hydroxyl-covered monoclinic HfO2(-111) with OH densities of 2.3 nm⁻² (terminal) and 2.3 nm⁻² (bridging), surface Hf atom (bonded to 5 O, and to O of the adsorbate; 1.6 Å below the adsorbate-free surface's top heavy atom) beside intact adsorbed CF3COOH, coverage 0.76 × 10¹⁴ cm⁻² by r2SCAN+rVV10 (remark: at best metastable, as a reacted form is lower; a bond of the surface opens) → minimum bond distance r_min(Hf–O) 2.02 Å, distance from Hf to its farthest bonded O neighbor 2.13 Å, Hf–O bond length to the adsorbate 2.07 Å